With RPBE on rescaled r²SCAN geometries, we obtain for the Ti_Cu–Cl_Cu defect pair in Cu [Fm-3m, no. 225] (108-site supercell, 4.58 Å apart, on lattice sites 4.37 Å apart, sharing 2 host neighbours) (remark: the same calculation in r2SCAN missed its lab check on indium's pairs in Cu and Ag) an Eb (positive if bound) of 0.064 eV.